compound  case  functional  result
fourth intermediate in the aqueous cleavage of the Si-N bond of Si(NH2)2F-NHSiH3 (a cluster model of silicon nitride) by HF with H3PO4  3 further explicit waters, etchant at 1 mol/L, its parts already together, associative path; at this point: adduct  ωB97M-V/SMD//B3LYP-D4  Wiberg bond index (WBI) for the Si-N bond to the departing group 0.48; IAO charge on the central Si atom 1.86 e; charge of the departing N atom in the intrinsic atomic orbital basis -0.95 e; WBI(Si–O, new bond) 0.57
second intermediate in the aqueous cleavage of the Si-N bond of Si(NHSiH3)2F-NHSiH3 (a cluster model of silicon nitride) by HF with acetic acid  3 further explicit waters, etchant at 1 mol/L, its parts already together, associative path; at this point: adduct  ωB97M-V/SMD//B3LYP-D4  Wiberg bond index (WBI) for the Si-N bond to the departing group 0.76; IAO charge on the central Si atom 1.83 e; charge of the departing N atom in the intrinsic atomic orbital basis -1.16 e
second transition state in the aqueous cleavage of the Si-N bond of Si(NH2)(OH)2-N(SiH3)2 (a cluster model of silicon nitride) by HF with H3O⁺  3 further explicit waters, etchant at 1 mol/L, its parts already together, associative path; at this point: H transfer  ωB97M-V/SMD//B3LYP-D4  Wiberg bond index (WBI) for the Si-N bond to the departing group 0.59; IAO charge on the central Si atom 1.86 e; charge of the departing N atom in the intrinsic atomic orbital basis -1.22 e
first transition state in the aqueous cleavage of the Si-N bond of SiCl(OH)2-NHSiH3 (a cluster model of nitride with leftover Cl) by acid hydrolysis with H3O⁺  3 further explicit waters, etchant at 1 mol/L, associative path; at this point: Si-O forms  ωB97M-V/SMD//B3LYP-D4  Wiberg bond index (WBI) for the Si-N bond to the departing group 0.55; IAO charge on the central Si atom 1.70 e; charge of the departing N atom in the intrinsic atomic orbital basis -0.95 e; Wiberg bond index (WBI) for the incipient Si–O bond 0.21
intermediate IM1 of aqueous-phase Si–N cleavage by H3PO4 in the Si3N4 model cluster Si(NH2)3-NHSiH3  3 further explicit waters, etchant at 1 mol/L, associative path; at this point: adduct  ωB97M-V/SMD//B3LYP-D4  Wiberg bond index (WBI) for the Si-N bond to the departing group 0.73; IAO charge on the central Si atom 1.71 e; charge of the departing N atom in the intrinsic atomic orbital basis -1.18 e; WBI(Si–O, new bond) 0.48
the second transition state in the aqueous cleavage of the Si-N bond of Si(NH2)2F-NH2 (a cluster model of silicon nitride) by HF2⁻  3 further explicit waters, etchant at 1 mol/L, associative path; at this point: Si-N breaks  ωB97M-V/SMD//B3LYP-D4  Wiberg bond index (WBI) for the Si-N bond to the departing group 0.05; IAO charge on the central Si atom 1.95 e; charge of the departing N atom in the intrinsic atomic orbital basis -0.87 e
first transition state in the aqueous cleavage of the Si-N bond of Si(OSiH3)2(NH2)-NHSiH3 (a cluster model of silicon oxynitride) by HF with H3O⁺  3 further explicit waters, etchant at 1 mol/L, its parts already together, associative path; at this point: Si-F forms and 2 H transfers  ωB97M-V/SMD//B3LYP-D4  Wiberg bond index (WBI) for the Si-N bond to the departing group 0.85; IAO charge on the central Si atom 1.85 e; charge of the departing N atom in the intrinsic atomic orbital basis -1.18 e; Wiberg bond index (WBI) for the incipient Si–F bond 0.11
second transition state in the aqueous cleavage of the Si-N bond of Si(NH2)-NH at a corner of the cage Si4(NH)6, whose other corners bear H (a cluster model of silicon nitride) by water  3 further explicit waters, in pure water, associative path; at this point: Si-N breaks  ωB97M-V/SMD//B3LYP-D4  Wiberg bond index (WBI) for the Si-N bond to the departing group 0.27; IAO charge on the central Si atom 1.70 e; charge of the departing N atom in the intrinsic atomic orbital basis -0.97 e
first transition state in the aqueous cleavage of the Si-N bond of SiF3-N(SiH3)2 (a cluster model of silicon nitride) by HF with H3O⁺  3 further explicit waters, etchant at 1 mol/L, its parts already together, associative path; at this point: Si-F forms and H transfer  ωB97M-V/SMD//B3LYP-D4  Wiberg bond index (WBI) for the Si-N bond to the departing group 0.81; IAO charge on the central Si atom 2.03 e; charge of the departing N atom in the intrinsic atomic orbital basis -1.35 e; Wiberg bond index (WBI) for the incipient Si–F bond 0.14
the second transition state in the aqueous cleavage of the Si-N bond of SiF3-NH2 (a cluster model of silicon nitride) by H3PO4  3 further explicit waters, etchant at 1 mol/L, associative path; at this point: H transfer  ωB97M-V/SMD//B3LYP-D4  Wiberg bond index (WBI) for the Si-N bond to the departing group 0.66; IAO charge on the central Si atom 2.01 e; charge of the departing N atom in the intrinsic atomic orbital basis -0.93 e
first transition state in the aqueous cleavage of the Si-N bond of Si(OH)2-NH in the ring Si(OH)2NH(SiH2NH) (a cluster model of silicon nitride) by water (helped by H3PO4)  3 further explicit waters, etchant at 1 mol/L, associative path; at this point: Si-O forms  ωB97M-V/SMD//B3LYP-D4  Wiberg bond index (WBI) for the Si-N bond to the departing group 0.77; IAO charge on the central Si atom 1.86 e; charge of the departing N atom in the intrinsic atomic orbital basis -1.19 e; Wiberg bond index (WBI) for the incipient Si–O bond 0.04
first transition state in the aqueous cleavage of the Si-N bond of Si(NH2)3-NH2 (a cluster model of silicon nitride) by HF with acetic acid  3 further explicit waters, etchant at 1 mol/L, its parts already together, associative path; at this point: Si-F forms  ωB97M-V/SMD//B3LYP-D4  Wiberg bond index (WBI) for the Si-N bond to the departing group 0.52; IAO charge on the central Si atom 1.75 e; charge of the departing N atom in the intrinsic atomic orbital basis -0.78 e; Wiberg bond index (WBI) for the incipient Si–F bond 0.19
the intermediate in the aqueous cleavage of the Si-N bond of Si(NHSiH3)2(OH)-NHSiH3 (a cluster model of silicon nitride) by two HF  3 further explicit waters, etchant at 1 mol/L, its parts already together, associative path; at this point: adduct  ωB97M-V/SMD//B3LYP-D4  Wiberg bond index (WBI) for the Si-N bond to the departing group 0.38; IAO charge on the central Si atom 1.79 e; charge of the departing N atom in the intrinsic atomic orbital basis -0.94 e; WBI(Si–F, new bond) 0.47
second intermediate in the aqueous cleavage of the Si-N bond of Si(CH2SiH3)(OH)2-NHSiH3 (a cluster model of SiCN) by F⁻  3 further explicit waters, etchant at 1 mol/L, associative path; at this point: adduct  ωB97M-V/SMD//B3LYP-D4  Wiberg bond index (WBI) for the Si-N bond to the departing group 0.36; IAO charge on the central Si atom 1.79 e; charge of the departing N atom in the intrinsic atomic orbital basis -0.95 e; WBI(Si–F, new bond) 0.49
second intermediate in the aqueous cleavage of the Si-N bond of Si(OSi(OH)3)(OH)2-NHSiH3 (a cluster model of nitride with silica on it) by F⁻  3 further explicit waters, etchant at 1 mol/L, associative path; at this point: adduct  ωB97M-V/SMD//B3LYP-D4  Wiberg bond index (WBI) for the Si-N bond to the departing group 0.41; IAO charge on the central Si atom 1.89 e; charge of the departing N atom in the intrinsic atomic orbital basis -0.95 e; WBI(Si–F, new bond) 0.49
first transition state in the aqueous cleavage of the Si-N bond of Si(OH)3-NHSiH3 (a cluster model of silicon nitride) by HF with H3PO4  3 further explicit waters, etchant at 1 mol/L, its parts already together, associative path; at this point: Si-F forms  ωB97M-V/SMD//B3LYP-D4  Wiberg bond index (WBI) for the Si-N bond to the departing group 0.50; IAO charge on the central Si atom 1.90 e; charge of the departing N atom in the intrinsic atomic orbital basis -0.95 e; Wiberg bond index (WBI) for the incipient Si–F bond 0.17